Simulation summary

| Crystal | Symmetry | Functional | Remark | Result | measured |
|---|---|---|---|---|---|
| CsCl-type RuSi | Pm-3m | LDA | - | N(E) within ~0.4 eV of E_F 0.149 states/eV per atom | - |
| rock-salt SnAs | Fm-3m | SCAN | doubtful | N(E) within ~0.4 eV of E_F 0.330 states/eV per atom | - |
| In | Im-3m | PBE | - | N(E) within ~0.4 eV of E_F 0.478 states/eV per atom | - |
| Zr2Ir | I4/mcm | PBEsol | - | N(E) within ~0.4 eV of E_F 1.129 states/eV per atom | - |
| Ir | - | r²SCAN | - | N(E) within ~0.4 eV of E_F 0.920 states/eV per atom | - |
| BiH3 | Pm-3m | PBEsol | - | N(E) within ~0.4 eV of E_F 0.091 states/eV per atom | - |
| Ta3V | Fm-3m | PBEsol | - | N(E) within ~0.4 eV of E_F 1.404 states/eV per atom; ω_max(Γ) of the simulation cell 206.2 cm-1; mixing energy relative to V and Ta in the Im-3m structure 48.94 meV/atom | - |
| Ag | Fm-3m | TPSS | doubtful: the k-mesh, or the interpolation on it, may be too coarse | N(E) within ~0.4 eV of E_F 0.303 states/eV per atom | - |
| L12 TiAl3 | Pm-3m | PBEsol | - | N(E) within ~0.4 eV of E_F 0.538 states/eV per atom; shear modulus (VRH average) 74.92 GPa; aggregate Young's modulus Y (VRH) 183.8 GPa; ω_max(Γ) of the simulation cell 353.1 cm-1; Poisson's ratio (Hill) 0.227; polycrystalline longitudinal elastic wave velocity v_l 7.813 km/s | TiAl3 (I4/mmm): Poisson's ratio = 0.18; TiAl3 (tI8, I4/mmm): shear modulus = 93 GPa (polycrystal, average of single-crystal constants); TiAl3 (I4/mmm): Young's modulus = 215 GPa |
| Au2Al3Ga | Pn-3m | PBEsol | - | N(E) within ~0.4 eV of E_F 0.295 states/eV per atom; shear modulus (VRH average) 38.22 GPa; aggregate Young's modulus Y (VRH) 102.8 GPa; ω_max(Γ) of the simulation cell 298.7 cm-1; formation energy referenced to the Fm-3m phases of AuGa2 and AuAl2 6.135 meV/atom; Poisson's ratio (Hill) 0.345 | - |
| TiSi2 | I4/mcm | LDA | - | N(E) within ~0.4 eV of E_F 0.912 states/eV per atom | - |
| Cu | - | LAK | - | N(E) within ~0.4 eV of E_F 0.308 states/eV per atom | - |
| K | Im-3m | SCAN | - | N(E) within ~0.4 eV of E_F 0.730 states/eV per atom | - |
| Nb3W | Fm-3m | PBEsol | - | N(E) within ~0.4 eV of E_F 0.999 states/eV per atom; shear modulus (VRH average) 47.59 GPa; aggregate Young's modulus Y (VRH) 133.0 GPa; ω_max(Γ) of the simulation cell 237.9 cm-1; mixing energy relative to Nb and W in the Im-3m structure -31.12 meV/atom; Poisson's ratio (Hill) 0.397 | - |
| Y3ScB8 | P6/mmm | PBEsol | - | N(E) within ~0.4 eV of E_F 0.337 states/eV per atom; shear modulus (VRH average) 165.7 GPa; aggregate Young's modulus Y (VRH) 379.2 GPa; C11 403.4 GPa; C12 47.35 GPa; C13 86.87 GPa | - |
| Rh | - | PBE | - | N(E) within ~0.4 eV of E_F 1.466 states/eV per atom | - |